crystal	symmetry	case	functional	remark	result
Mg<sub>2</sub>ZnSSe<sub>2</sub>	I-4m2	-	PBE	-	hole effective mass (harmonic mean over directions) 0.474 m₀
In<sub>2</sub>PBr	R3m	-	LDA	-	hole effective mass (harmonic mean over directions) 0.578 m₀; Hill-averaged shear modulus G<sub>H</sub> 9.99 GPa; isotropic Young's modulus in the Voigt–Reuss–Hill (VRH) scheme 26.57 GPa; elastic stiffness c11 57.07 GPa; elastic stiffness c12 24.15 GPa
Cd<sub>5</sub>ZnS<sub>5</sub>Se	P2	+1.5% uniaxial strain along [001]	r2SCAN	-	hole effective mass (harmonic mean over directions) 0.347 m₀; E<sub>strained</sub> − E<sub>unstrained</sub> 0.543 meV per atom; uniaxial stress (tension positive) 0.531 GPa
ordered MoSe<sub>1.25</sub>S<sub>0.75</sub>	Cm	+1% uniaxial strain along [010]	GFN1-xTB (tight binding)	-	hole effective mass (harmonic mean over directions) 1.245 m₀; E<sub>strained</sub> − E<sub>unstrained</sub> 0.737 meV per atom; uniaxial stress (tension positive) 1.206 GPa
YSc<sub>2</sub>InN<sub>4</sub>	Pmm2	-1% biaxial strain in the (001) plane	rSCAN	-	hole effective mass (harmonic mean over directions) 0.468 m₀; E<sub>strained</sub> − E<sub>unstrained</sub> 3.592 meV per atom; average of the two in-plane principal stresses (tension taken as positive) -4.334 GPa
CdMnS2	Cm	-	vdW-DF-cx	-	hole effective mass (harmonic mean over directions) 0.308 m₀; largest local magnetic moment (spin contribution) 4.437 μ_B
LaBiAl2O6	P-3m1	-	SCAN	-	hole effective mass (harmonic mean over directions) 1.970 m₀
TiSi3O8	P3m1	+4.5% biaxial strain in the (10-10) plane	optB88-vdW	-	hole effective mass (harmonic mean over directions) 1.399 m₀
AlN	P6<sub>3</sub>/mmc	-	rev-vdW-DF2	-	hole effective mass (harmonic mean over directions) 1.944 m₀
KH<sub>2</sub>PO<sub>3</sub>S	Cm	+1% biaxial strain in the (010) plane, other dimensions held	LDA	doubtful	hole effective mass (harmonic mean over directions) 7.538 m₀
Sc<sub>3</sub>Ga<sub>2</sub>AlN<sub>6</sub>	Cm	at 4 GPa	r²SCAN+D3(BJ)	-	hole effective mass (harmonic mean over directions) 0.616 m₀
WSeS	P-3m1	+2.4% uniaxial strain along [1-100]	PBE+D3(BJ)	-	hole effective mass (harmonic mean over directions) 0.698 m₀; E<sub>strained</sub> − E<sub>unstrained</sub> 6.788 meV per atom; uniaxial stress (tension positive) 4.868 GPa
Li<sub>2</sub>BaTa<sub>2</sub>O<sub>7</sub>	I4/mmm	-	SCAN	-	hole effective mass (harmonic mean over directions) 1.471 m₀
Mg4ZrSiO8	C2/m	-	PBE	doubtful	hole effective mass (harmonic mean over directions) 3.577 m₀
GeO<sub>2</sub>	Cc	-	vdW-DF-cx	doubtful	hole effective mass (harmonic mean over directions) 3.810 m₀
ordered LiTa<sub>0.5</sub>Nb<sub>0.5</sub>O<sub>3</sub>	R-3	at 8 GPa	PBE	doubtful	hole effective mass (harmonic mean over directions) 1.673 m₀
HfGeO<sub>4</sub>	Cmmm	on the lattice of HfSiO4	PW91	-	hole effective mass (harmonic mean over directions) 1.671 m₀
InAlO<sub>3</sub>	R-3c	-	PBEsol	-	hole effective mass (harmonic mean over directions) 1.738 m₀; Hill-averaged shear modulus G<sub>H</sub> 76.40 GPa; isotropic Young's modulus in the Voigt–Reuss–Hill (VRH) scheme 202.9 GPa; elastic stiffness c11 328.9 GPa; elastic stiffness c12 228.9 GPa
KLaHfO4	P4/nmm	on the lattice of KLaTiO4	r2SCAN	doubtful	hole effective mass (harmonic mean over directions) 4.780 m₀
PbCdS<sub>2</sub>	P3m1	-	LDA	doubtful	hole effective mass (harmonic mean over directions) 0.625 m₀
ordered GeHf<sub>0.5</sub>Zr<sub>0.5</sub>O<sub>3</sub>	R3m	-	AM05	-	hole effective mass (harmonic mean over directions) 1.532 m₀
Ba<sub>3</sub>HfTi<sub>2</sub>O<sub>9</sub>	Pmm2	+1.6% biaxial strain in the (001) plane, other dimensions held	PBE	doubtful	hole effective mass (harmonic mean over directions) 1.341 m₀
ordered In<sub>0.25</sub>Ga<sub>0.25</sub>Al<sub>0.5</sub>N	P-6m2	at 6 GPa	r2SCAN	-	hole effective mass (harmonic mean over directions) 0.597 m₀
Ba<sub>3</sub>Ti<sub>2</sub>SnO<sub>9</sub>	Cmmm	+2.4% uniaxial strain along [100]	PBE	doubtful	hole effective mass (harmonic mean over directions) 1.271 m₀
MgTiO<sub>3</sub>	C2/m	-	r2SCAN	-	hole effective mass (harmonic mean over directions) 2.245 m₀
vacancy-ordered double perovskite Cs<sub>2</sub>SnI<sub>6</sub>	-	-	TPSS	doubtful	hole effective mass (harmonic mean over directions) 1.017 m₀
AgInCl₄	C2/m	-	WC	doubtful	hole effective mass (harmonic mean over directions) 2.453 m₀
ScInAl2O6	Cm	-	PBEsol	doubtful	hole effective mass (harmonic mean over directions) 3.528 m₀
ordered Mg<sub>0.375</sub>Zn<sub>0.625</sub>Te	Pm	-	PBEsol	-	hole effective mass (harmonic mean over directions) 0.273 m₀; energy per atom referenced to the Pmm2-ordered phase with 54% unlike pairs -3.091 meV per atom
ordered Ba<sub>0.5</sub>Sr<sub>0.5</sub>ZrO<sub>3</sub>	P4/mmm	+2.25% shear strain between [100] and [001]	PBE	doubtful	hole effective mass (harmonic mean over directions) 1.195 m₀
ordered In<sub>0.25</sub>Ga<sub>0.75</sub>N	P3m1	-1.6% uniaxial strain along [0001]	PBE	-	hole effective mass (harmonic mean over directions) 0.474 m₀; E<sub>strained</sub> − E<sub>unstrained</sub> 3.107 meV per atom; uniaxial stress (tension positive) -4.605 GPa
ordered Mg<sub>0.25</sub>Cd<sub>0.5</sub>Zn<sub>0.25</sub>O	P3m1	-1.5% biaxial strain in the (11-20) plane, other dimensions held	AM05	-	hole effective mass (harmonic mean over directions) 0.349 m₀